Computed values

1. Hf2(AsO4)2(SO4) [Cc], (010) surface, ending in half a plane of Hf over O, 3 O, 2 O, 2 O, AsS, 3 O and O: r2SCAN meta-GGA surface formation energy 1.13 J/m^2
2. r-BS [R-3m], (0001) surface, ending in S over B: r²SCAN+rVV10 surface formation energy 0.16 J/m^2
3. Pd$_{4}$Se(102) slab [P-42$_{1}$c, no. 114], Pd-terminated, with Se beneath: r2SCAN meta-GGA surface formation energy 1.12 J/m^2
4. BiCo2BP2O10 [P21/m], (010) surface, ending in half a plane of O over half a plane of O, P, Co, O, O, BiBO2, O, O, Co, P and 2 O: r²SCAN+U surface formation energy 1.30 J/m^2